First-principles data

SevenNet-l3i5 (machine-learned potential) gives cubic PbHfO3 (space group Pm-3m, No. 221) (Pmmm initial structure) a relative total energy (Pm-3m phase taken as zero) of 0.00 meV per atom.

MACE-MPA-0+D3(BJ) (machine-learned potential) predicts that SrZrO3 (space group Pnma, No. 62) has a relative total energy (Pm-3m phase taken as zero) of -62.63 meV per atom.

optB88-vdW gives β-Sn (remark: doubtful) a relative total energy (Pm-3m phase taken as zero) of -32.70 meV per atom.

DFT-r2SCAN predicts that PbZrO3 (space group Pnma, No. 62) has a relative total energy (Pm-3m phase taken as zero) of -44.80 meV per atom.

MACE-MPA-0 (machine-learned potential) gives KNbO3 (space group Amm2) (started as Amm2) a relative total energy (Pm-3m phase taken as zero) of -12.54 meV per atom.

optB88-vdW predicts that YAlO3 (space group R-3c, No. 167) has a relative total energy (Pm-3m phase taken as zero) of -99.08 meV per atom.

BLYP gives Ni3Fe (space group I4/mmm, No. 139) (remark: doubtful: it includes the strain energy of another functional's geometry) a relative total energy (Pm-3m phase taken as zero) of 13.27 meV per atom.

DFT-PBE predicts that CsPbCl3 (space group Amm2, No. 38) has a relative total energy (Pm-3m phase taken as zero) of -9.88 meV per atom.

PET-OMat-S (machine-learned potential) predicts that Sb (space group P63/mmc, No. 194) has a relative total energy (Pm-3m phase taken as zero) of 137.2 meV per atom.

r2SCAN+D3(BJ) predicts that SrSnO3 (space group Imma, No. 74) (remark: doubtful: it includes the strain energy of another functional's geometry) has a relative total energy (Pm-3m phase taken as zero) of -32.07 meV per atom.

DFT-r2SCAN predicts that BaPbO3 (space group Imma) (started as Imma) (remark: doubtful: it includes the strain energy of another functional's geometry) has a relative total energy (Pm-3m phase taken as zero) of -20.23 meV per atom.

DFT-r2SCAN gives alpha-AlF3 (space group R-3c) a relative total energy (Pm-3m phase taken as zero) of -7.66 meV per atom.

DFT-r2SCAN gives cubic BaZrO3 (input structure: Amm2 (No. 38)) (remark: doubtful: it includes the strain energy of another functional's geometry) a relative total energy (Pm-3m phase taken as zero) of -0.22 meV per atom.

PW91 predicts that tetragonal BaTiO3 (space group P4mm) has a relative total energy (Pm-3m phase taken as zero) of -7.91 meV per atom.

DFT (LDA) predicts that cubic BaSnO3 (initial space group R3m) (remark: doubtful: it includes the strain energy of another functional's geometry) has a relative total energy (Pm-3m phase taken as zero) of 0.01 meV per atom.

SevenNet-l3i5 (machine-learned potential) predicts that simple cubic Bi (space group Pm-3m, No. 221) (initial space group P21/m) has a relative total energy (Pm-3m phase taken as zero) of 0.00 meV per atom.

DFT-PBE predicts that InWO3 (space group Pm-3m) (started as R3c) has a relative total energy (Pm-3m phase taken as zero) of -1.06 meV per atom.

PBE+D4 gives S (space group P3221, No. 154) a relative total energy (Pm-3m phase taken as zero) of -422.2 meV per atom.

MACE-MPA-0 (machine-learned potential) gives SrNbO3 (space group Cmcm, No. 63) a relative total energy (Pm-3m phase taken as zero) of 119.7 meV per atom.

revPBE predicts that PbTiO3 (space group P4/mbm, No. 127) (remark: doubtful: it includes the strain energy of another functional's geometry) has a relative total energy (Pm-3m phase taken as zero) of 0.04 meV per atom.

DFT-PBE predicts that Na3SI (space group R3m) has a relative total energy (Pm-3m phase taken as zero) of 0.01 meV per atom.

DFT-PBEsol predicts that tetragonal WO3 (space group P4/nmm, No. 129) (remark: doubtful: it includes the strain energy of another functional's geometry) has a relative total energy (Pm-3m phase taken as zero) of -18.74 meV per atom.

DFT-PBEsol predicts that rhombohedral BiAlO3 (P1 before optimization) has a relative total energy (Pm-3m phase taken as zero) of -58.63 meV per atom.

revPBE predicts that SrTiO3 (space group P4mm, No. 99) (remark: doubtful: it includes the strain energy of another functional's geometry) has a relative total energy (Pm-3m phase taken as zero) of -0.29 meV per atom.

DFT-PBE gives rhombohedral LaAlO3 (space group R-3c) a relative total energy (Pm-3m phase taken as zero) of -6.95 meV per atom.

DFT-HSE06 gives cubic perovskite PbSnO3 (Pmmm initial structure) (remark: doubtful: it includes the strain energy of another functional's geometry) a relative total energy (Pm-3m phase taken as zero) of -0.03 meV per atom.

rigid-ion Morse (force field) predicts that CaSnO3 (space group R3m, No. 160) has a relative total energy (Pm-3m phase taken as zero) of -0.18 meV per atom.

DFT (LDA) gives SrHfO3 (space group P4/mbm, No. 127) (remark: doubtful: it includes the strain energy of another functional's geometry) a relative total energy (Pm-3m phase taken as zero) of -31.40 meV per atom.

SevenNet-l3i5 (machine-learned potential) gives LiNbO3 (space group P4/mbm, No. 127) a relative total energy (Pm-3m phase taken as zero) of -57.25 meV per atom.

DFT-PBEsol gives RhGe (space group F-43m) (remark: doubtful: it includes the strain energy of another functional's geometry) a relative total energy (Pm-3m phase taken as zero) of 403.7 meV per atom.

DFT-PBE predicts that NaNbO3 (space group R3m, No. 160) (remark: doubtful: it includes the strain energy of another functional's geometry) has a relative total energy (Pm-3m phase taken as zero) of -9.36 meV per atom.

DFT (LDA) predicts that CuHg3 (space group I4/mmm, No. 139) (remark: doubtful: it includes the strain energy of another functional's geometry) has a relative total energy (Pm-3m phase taken as zero) of -3.59 meV per atom.